Simulation summary

[N12] Sr2CoAl (space group R3m): mean atomic volume = 30.3 A^3/atom
[r²SCAN] rhombohedral Cd₂SbCl (space group R3m), on the lattice of Cd2AsCl (remark: without LO-TO splitting): ω_max(Γ) = 213 cm⁻¹
[TASK] rhombohedral Sn₃HfS₇Se (space group R3m): CBM effective mass = 0.43 m_0
[mTASK] monoclinic AlAu₄Ag₄ (space group Cm), +2% biaxial strain in the (001) plane: D(E) averaged from about 0.2 eV below to about 0.2 eV above E_F = 0.256 states/eV per atom